DFT results

1. substitutional F on the O site in amorphous In-Zn-O (In:Zn = 1:1), former O site (4 × In, originally 2.10, 2.14, 2.17, 2.18 Å), EF at CB edge, vs. 1/2 F2 and 1/2 O2: HSE06 (remark: a learned potential made the glass; not checked against measurements; one site in one model) E_form, charge state +1 -1.08 eV, E_form, charge state -1 1.40 eV
2. SiN(CH3)2 adsorbed on Si-terminated HfSi(210) (axes b < c < a): r2SCAN+rVV10//rev-vdW-DF2 (remark: the same calculation in rev-vdW-DF2 missed its lab check) formation energy (gas-phase reference states: CH4, NH3, SiH4, H2) 0.92 eV
3. atomic O adsorbed on Mo/Si-terminated tetragonal MoSi2(110): rev-vdW-DF2 (remark: this method missed its lab check) ΔEf [H2O(g)/H2(g) reference] -1.01 eV
4. SiBr2I* on Si-terminated t-WSi2(112): optB88-vdW//rev-vdW-DF2 (remark: the same calculation in rev-vdW-DF2 missed its lab check) formation energy (gas-phase reference states: HBr, SiH4, HI, H2) -3.76 eV
5. N vacancy near the interface of Si3N4 on polar GaN surfaces, 5.3 Å deep in a-Si3N4 on N-face GaN (000-1), interface 2, 3 Si neighbours, Fermi level at the GaN valence-band maximum, chemical potential from the N2 molecule: r²SCAN (remark: one site in one model; includes a wider rearrangement of the stack; the defect moves or rebonds away from this site; not checked against measurements) E_form(q = +1) 1.43 eV
6. SiCl2OC(CH3)(CHC(CH3)(O)) adsorbed on Si-terminated MnP-type RhSi(011) (axes b < a < c): r2SCAN+rVV10//rev-vdW-DF2 (remark: the same calculation in rev-vdW-DF2 missed its lab check; some starts fell apart, so it may be short-lived) formation energy, gas references CH4, H2O, SiH4, HCl and H2 0.72 eV
7. Ta(cyclo[CCHCHCHCH])Cp adsorbed on Si-terminated TaSi2(10-12): r2SCAN+rVV10//rev-vdW-DF2 (remark: the same calculation in rev-vdW-DF2 missed its lab check) E_form (ref. Ta(s), CH4(g), H2(g)) 10.44 eV
8. CH3NH adsorbate on NbSi2(10-12), Si-terminated: optB88-vdW//rev-vdW-DF2 (remark: the same calculation in rev-vdW-DF2 missed its lab check) formation energy relative to CH4(g), NH3(g) and H2(g) -0.46 eV